Simulation summary

Q: What does DFT (r2SCAN) give for CLaNa2O7P (P2_1/m, No. 11)?
A: The 5d orbital population per La atom (occupied states) is 1.1, the mean energy of the filled lanthanum 5d states measured from the valence band edge is -3.62 eV, the 4f orbital population per La atom (occupied states) is 0.2, the mean energy of the filled lanthanum 4f states measured from the valence band edge is -2.36 eV, the 2p orbital population per C atom (occupied states) is 1.4 and the mean energy of the filled carbon 2p states measured from the valence band edge is -5.53 eV.

Q: What does r²SCAN+rVV10 give for Na2BaBiH (P4/mmm)?
A: The NN Na–H separation is 2.51 Å, the NN Ba–H separation is 2.70 Å and the NN Ba–Bi separation is 3.55 Å.

Task: estimate the DFT (r2SCAN) result for N4TiW3 (Pm-3m, No. 221).
Answer: mean net atomic charge of Ti from Bader analysis 1.76 e, mean net atomic charge of W from Bader analysis 1.77 e and mean net atomic charge of N from Bader analysis -1.77 e

Q: What does DFT (r2SCAN) give for AgCo2Sc3 (P4/mmm, No. 123)?
A: The largest local spin moment inside an integration sphere is 1.30 Bohr magnetons.

Task: estimate the r²SCAN+rVV10 result for CuLa2Se5Sn (Cmc2_1, No. 36).
Answer: mean net atomic charge of La from Bader analysis 1.81 e, mean net atomic charge of Cu from Bader analysis 0.37 e, mean net atomic charge of Sn from Bader analysis 1.08 e and mean net atomic charge of Se from Bader analysis -1.01 e

Task: estimate the DFT (r2SCAN) result for NbFeB2 (Pnma).
Answer: volume per atom 9.8 Å³/atom

Task: estimate the DFT (r2SCAN) result for CoRh3Sb4 (Pm, No. 6).
Answer: density of states at the Fermi energy including spin-orbit interaction 0.39 per eV per atom

Q: What does DFT (r2SCAN) give for MoNb10 (C2/m, No. 12)?
A: The unscreened free-carrier plasma energy ħω_p is 6.59 eV, the lowest unscreened intraband plasma energy over electric-field directions is 6.40 eV, the lowest plasmon excitation energy is 10.76 eV, the plasmonic quality factor −ε_1/ε_2 at 633 nm is 0.17, the solar-weighted absorptance of an optically thick sample is 30 % and the daylight transmittance of a 10 nm film is 19 %.

Q: What does r²SCAN+U give for CaF5Ni (C2/c, No. 15)?
A: The electron density-of-states effective mass is 6.8 m_e, the conduction band effective density of states N_c at room temperature is 4.5e+20 per cm³, the spacing of the two lowest conduction bands in the spin channel of the CBM is 1.44 eV, the hole effective mass is 2.8 m_e, the DOS effective mass m*_DOS (holes) is 6.7 m_e and the N_v at room temperature is 4.3e+20 per cm³.

Q: What does DFT (r2SCAN) give for Ca3Ga7Pd2 (R-3m, No. 166)?
A: The calcium 3d density of states at the Fermi energy per eV per calcium atom is 0.42, the palladium 4d density of states at the Fermi energy per eV per palladium atom is 0.23, the gallium 4s density of states at the Fermi energy per eV per gallium atom is 0.076 and the gallium 4p density of states at the Fermi energy per eV per gallium atom is 0.41.

Task: estimate the r²SCAN+rVV10 result for La3S3Se (R-3, No. 148).
Answer: ⟨V_Bader⟩(La) 22.2 Å³, ⟨V_Bader⟩(Se) 31.2 Å³ and ⟨V_Bader⟩(S) 31.5 Å³

Q: What does DFT (r2SCAN) give for double perovskite IrO6Sr2Y (P2_1/c, No. 14)?
A: The strontium 4d density of states at the Fermi energy per eV per strontium atom is 0.046, the yttrium 4d density of states at the Fermi energy per eV per yttrium atom is 0.098, the iridium 5d density of states at the Fermi energy per eV per iridium atom is 1.76 and the oxygen 2p density of states at the Fermi energy per eV per oxygen atom is 0.19.